| Crystal | System | Functional | Remark | Binding energy offset of the aluminum 2p3/2 photoemission peak from the substrate's own peak [eV] | Initial-state Al 2p3/2 chemical shift referenced to the substrate signal [eV] | Al 2p3/2 XPS shift due to final-state effects, measured from the substrate's own peak [eV] |
|---|---|---|---|---|---|---|
| clean (0001) face of Al2O3 in the alpha phase | surface Al atom (bonded to 3 O, and to C of the adsorbate; 0.7 Å above the adsorbate-free surface's top heavy atom) beside reacted SiMe3F (split into C2H6FSi (on Al and O) and CH3 (on Al)), coverage 0.73 × 10¹⁴ cm⁻² | r2SCAN ΔSCF on r2SCAN+rVV10 geometries | its lab check passed, but had no case like this; other products may be lower | -0.64 | -0.90 | 0.26 |